Calculated properties

Calculations on ordered Zr₀.₅Ti₀.₅RuRhAl (P4mm) with Boltzmann equation in r2SCAN (remark: without scattering by electrons; metallic, and in good metals electrons carry most of the heat; the lattice part leaves out scattering by electrons, so may be too high) yield a ratio of the best direction's lattice thermal conductivity to the worst's at 300 K by the Boltzmann equation in r2SCAN of 1.05, a lattice thermal conductivity in its worst direction at 300 K by the Boltzmann equation in r2SCAN of 16.48 W/(m K) and a mean lattice thermal conductivity in r2SCAN at 300 K of 17.0 W/(m K).